DFT results

Crystal  Symmetry  System  Theory  Remark  Result  lab value
CuPd₅Se₈  I4̄m2  neutral Cu antisite on the Pd site (6-fold site), periodic cell with 28 atoms  r²SCAN  -  mean outward shift of the defect site's first shell of neighbours -0.023 Å; largest shift of a host atom 0.055 Å  -
Zn₆Pt₃Sr₂  P6̄2m  (101̄0) face, film thickness 6.7 Å  SG4  -  work function 3.08 eV  -
In₈As₃Sb₅  Cm  -  r²SCAN  -  density 5.567 g/cm³; mean distance to the nearest neighbour 2.719 Å; lattice constant a 14.99 Å; lattice constant b 4.524 Å; lattice constant c 15.65 Å; β of the conventional cell 100.1 °  -
zinc-blende lithium chloride  -  -  HSE  -  calculated smallest direct gap 7.357 eV  LiCl (rock-salt, Fm-3m): band gap 9.5 eV (approximate)
Ga2SiTe  I-42d  -  GLLB-SC  doubtful  electron effective mass 0.17 m_e  -
AgSc₃Cd₂  P4/mmm  -  MACE-MPA-0 (machine-learned potential)  -  elastic constant C44 52.92 GPa; Poisson's ratio (Hill average) 0.290; longitudinal speed of sound in a polycrystal 4.286 km/s; transverse speed of sound in a polycrystal 2.330 km/s; elastic Debye temperature 277.7 K  -
HfTi2Al4  I4/mmm  -  r²SCAN  -  density of states within about 0.2 eV of the Fermi level 0.666 states/eV per atom  -
Lu2Si2O7  C2/m  Se substituting for O (site 3 of 3), 1 in 28  r2SCAN+rVV10  -  substitution energy 5.24 eV  -
SnInAuZr  Pmmm  -  HSE  -  density of states within about 0.4 eV of the Fermi level 0.339 states/eV per atom  -
GaRh₂YSi  P4/nmm  (100) face, film thickness 6.1 Å  r2SCAN+SOC  doubtful: it includes the strain energy of another functional's geometry  surface energy 1.61 J/m2  -
RuSrPF  P4/nmm  (100) face, film thickness 4.0 Å  r2SCAN+SOC  -  electron affinity 3.84 eV  -
UYO₄  I4₁/amd  Pa at the U position, 1 out of 4  TM  doubtful  density of states within about 0.4 eV of the Fermi level 0.418 states/eV per atom; spin polarisation near the Fermi level 87.73 %  -
β-yttrium disilicate  -  Ag at the Y position, 1 out of 6  r2SCAN-L  -  net spin moment of the cell 2 μB; largest spin moment on one atom 0.723 μB  -
Pb₃S₂Se  P2₁/m  -  GGA-PBEsol  -  elastic Debye temperature 221.9 K  -
BiSF  P3m1  two-dimensional (2D) nanosheet, 2-layer slab  rev-vdW-DF2  doubtful  electron affinity 5.99 eV  -
Nb3Mo3CN5  P3m1  P substituting for C, 1 in 4  rMS-RPBEl  -  density of states within about 0.4 eV of the Fermi level 0.446 states/eV per atom  -